Formula	Symmetry	System	Functional	Remark	Net moment [μB/atom]
ClCrS	-	atomically thin sheet, two monolayers stacked with a 180° twist, chlorine above chlorine	LDA (VWN)	-	1.00
FePdNi4	P-3m1	2 + 2 superlattice	GGA-PBEsol	doubtful	0.90
GaPt2V	P6_3/mmc	-	HSE03	-	0.48
ordered Mg2Zn1.5Cd1.5Co	R-3m	1/1 superlattice	r²SCAN	-	0.27
Fe2In	P-3m1	-	GGA-PBEsol	-	1.55
CdNi3	P6_3/mmc	-	rev-vdW-DF2	-	0.27
AuNiPt8Ru2	Pmm2	1/1 superlattice	HSE	-	0.75
BaCuO3Sr	Pmmm	1/1 superlattice	r²SCAN+rVV10	doubtful	0.04
ordered TiZn0.5Cd0.5Mg2	P4/mmm	1/1 superlattice	LDA	not the ground state	0.00
AmI3	P6_3/m	-	HISS	-	1.50
Au10CrTi	Pmmm	1/1 superlattice	MS0	-	0.42
Mn2Ga2Se5	-	sheet, two layers, turned 180°, Se over a deeper Se	r²SCAN+rVV10	-	1.11